When ZrCuGa2 (#129) is calculated with DFT-r2SCAN, the lowest optical phonon at the zone centre (negative if imaginary) is 67.66 cm⁻¹.